Compound; Case; Theory; Remark; Result
thermal ALD of Rh on Rh(111) from RhCl3, then H2; doses: 10 Pa for 2 s then 100 Pa for 10 s, with 5 s purges; a mean-field microkinetic model on optB88-vdW//rev-vdW-DF2 (worse than guessing on published processes); this model missed its lab check; "lowest temperature of the ALD window (scanned from 50 to 400 °C) 100 °C; highest temperature of the ALD window (scanned from 50 to 400 °C) 275 °C"
thermal ALD of Mo on Mo(321) from Mo(N(CH3)2)4, then O3, then H2; doses: 10 Pa for 2 s then 100 Pa for 10 s then 100 Pa for 10 s, with 5 s purges; a mean-field microkinetic model on r2SCAN+rVV10//rev-vdW-DF2 (worse than guessing on published processes); "this model missed its lab check; every site acts as a step edge in the model; the model has no sink for the precursor's carbon, so any that stays limits growth; saturation is unsure, as dense layers rebuild the surface"; lowest temperature of the ALD window (scanned from 50 to 400 °C) 400 °C
thermal ALD of Ir on Ir(211) using CpIr(C2H4)2 and H2; doses: 10 Pa for 2 s then 100 Pa for 10 s, with 5 s purges; a mean-field microkinetic model on RPBE//rev-vdW-DF2 (worse than guessing on published processes); "this model missed its lab check; every site acts as a step edge in the model; the precursor already loosens a ligand as it lands; the model has no sink for the precursor's carbon, so any that stays limits growth; the window has gaps"; lowest temperature of the ALD window (scanned from 50 to 400 °C) 75 °C
thermal ALD of Ru on Ru(10-11) from Ru(tmm)(CO)3, then H2O; doses: 10 Pa for 2 s then 100 Pa for 10 s, with 5 s purges, tmm: trimethylenemethane; a mean-field microkinetic model on RPBE//rev-vdW-DF2 (worse than guessing on published processes); "this model missed its lab check; the model has no sink for the precursor's carbon, so any that stays limits growth"; lowest temperature of the ALD window (scanned from 50 to 400 °C) 350 °C